Computed values

At the HSE06 ΔSCF on r²SCAN+rVV10 geometries level, a surface Y atom (bonded to 5 O, and to 2 O of the adsorbate; 1.4 Å below the adsorbate-free surface's top heavy atom) beside reacted acetylacetone (enol) (split into C5H7O2 (on Y) and H (on O)) on Y2O3(111) (bixbyite, hydroxylated, bridging OH: 3.1 nm⁻²) (at a coverage of 0.52/nm²) (remark: its lab check passed, but had no case like this; its calibration, in a metal, may not carry over; other products may be lower; less sure for a transition metal in a compound) shows a BE(Y 3d5/2) relative to E_vac of the surface prior to adsorption (single-line experimental calibration) of 160.71 eV.